First-principles data

* gaseous Te(NCO)2, name: bis(isocyanato)tellurium: binary-encounter-Bethe (BEB) theory on G0W0 levels//ωB97X-D3(BJ) (remark: this method missed its lab check) peak total electron-impact ionization cross section 13.7 Å²
* hydroxylated hexagonal La2O3(0001), with 10.0 OH per nm², adsorbed product of the step O-H* + Ta(NtBu)(NEt2)3 → O-Ta(NtBu)(NEt2)2* + HNEt2, coverage 0.83 per nm²: r2SCAN on r2SCAN+rVV10 geometries (remark: one of several forms of this termination; the surface is metastable, as it has a lower form; the product may have lower forms) shift of the vacuum level by the adsorbate (relative to the adsorbate-free surface) 0.61 eV
* amorphous Al2O3 on amorphous InGa3Zn2O8, In atom (bonded to 5 O at 2.00 to 2.23 Å; 2.8 Å from the defect's centre; 1.6 Å into the amorphous InGa3Zn2O8 from the interface) at an O vacancy with added 2 H (charge +4; 0.4 Å into the amorphous Al2O3 from the interface) in a stack: r2SCAN ΔSCF on HSE06 geometries (remark: atoms' shifts narrowly missed their lab check; one small model of the interface; includes a wider rearrangement of the stack; an unsure alignment; the passivant doesn't stay bonded at the defect) core-level In 3d binding-energy shift (relative to the mean line inside the amorphous InGa3Zn2O8 without the defect) 1.06 eV
* β-gallium oxide (C2/m), complex of chlorine on the oxygen site and magnesium on the gallium site (Cl_O–Mg_Ga), charge 0, on the Ga site with 6 O at 1.94 to 2.07 Å and the O site with 3 Ga at 1.84 to 1.94 Å, atom: Cl with 2 Ga at 2.24 to 2.38 Å, 1 Mg at 2.40 Å and 3 O at 2.84 to 2.87 Å, part of the defect: HSE06 ΔSCF on r2SCAN geometries (remark: such values missed their lab check, which had only other elements) core-level Cl 2p binding-energy shift (relative to Cl on O's site at charge +1) -0.47 eV